We ran DD-PBE0 + transition-state theory with r²SCAN prefactors on low-density a-InGaZnO4 containing one V_O, ρ = 5.53 g cm⁻³ (structure 1, 168 atoms per cell) (remark: a learned potential made the glass; not checked against measurements) and found that its log₁₀ D_q (cm² s⁻¹), q = +2, at 100 °C is -21.4, its log₁₀ D_q (cm² s⁻¹), q = +2, at 200 °C is -17.2, its log₁₀ D_q (cm² s⁻¹), q = +2, at 300 °C is -14.5 and its log₁₀ D_q (cm² s⁻¹), q = +2, at 400 °C is -12.6.